Calculated properties

Sr2Ca in P-3m1
functional: PBEsol with the coupling to phonons
electronic specific heat coefficient γ: 18.04 mJ/(mol K²)

ThMg2 in Fd-3m, cubic
functional: PBEsol with the coupling to phonons
electronic specific heat coefficient γ: 9.60 mJ/(mol K²)

Ba2ThP2 in R-3m, rhombohedral
functional: PBEsol with the coupling to phonons
electronic specific heat coefficient γ: 7.78 mJ/(mol K²)

CaAuP in P63/mmc, hexagonal
functional: PBEsol with the coupling to phonons
electronic specific heat coefficient γ: 1.17 mJ/(mol K²)

LiBaSrPt3 in R3m, rhombohedral
functional: PBEsol with the coupling to phonons
electronic specific heat coefficient γ: 13.05 mJ/(mol K²)

K8Pb in R-3, rhombohedral
functional: PBEsol with the coupling to phonons
electronic specific heat coefficient γ: 15.45 mJ/(mol K²)

Ca2Rh3As in R-3m, rhombohedral
functional: PBEsol with the coupling to phonons
electronic specific heat coefficient γ: 10.57 mJ/(mol K²)

BaPtSn3 in I4mm, tetragonal
functional: PBEsol with the coupling to phonons
electronic specific heat coefficient γ: 5.14 mJ/(mol K²)

Ti3N in P6322, hexagonal
functional: PBEsol with the coupling to phonons
electronic specific heat coefficient γ: 4.00 mJ/(mol K²)